Calculated properties

Crystal  Space group  Theory  Result
ε-Lu$_{2}$S$_{3}$  -  optB88-vdW  cell volume per atom 23.6 Å^3/atom
TiSSe  P3m1  PBE+D3(BJ)  cell volume per atom 19.3 Å^3/atom
ZrGe$_{2}$O$_{6}$  C222  PBE0@PBE  calculated bandgap energy 6.78 eV
NbSi$_{2}$CGe$_{2}$  Imm2  DFT-PBEsol  formation energy per atom 0.25 eV/atom